We ran PBEsol on FeTi2S4 (space group C2/m, no. 12) and found that its electronic DOS in a window of about ±0.2 eV centered on the Fermi energy is 0.551 states/eV per atom.